Computed values

GGA-PBEsol predicts that RhPtO$_4$ (space group Pmmm, orthorhombic) (+1.2% biaxial strain in the (001) plane) has a density of states within about 0.4 eV of the Fermi level of 0.612 states/eV per atom.
GGA-PBEsol gives Ti$_4$GeSi$_7$ (space group C2, monoclinic) (remark: doubtful: the average over energy may be far from the value at the Fermi level itself, and can even change the other way) a density of states within about 0.4 eV of the Fermi level of 0.361 states/eV per atom.
GGA-PBEsol gives B$_7$N$_6$P (space group I-4m2, tetragonal) a density of states within about 0.4 eV of the Fermi level of 0.031 states/eV per atom.
GGA-PBEsol gives Ag3Cu3Sn2 (space group Pm) (+1.6% uniaxial strain along [001], other dimensions held) a density of states within about 0.4 eV of the Fermi level of 0.264 states/eV per atom, an energy relative to the unstrained cell of 1.635 meV/atom and a uniaxial stress, positive in tension of 2.181 GPa.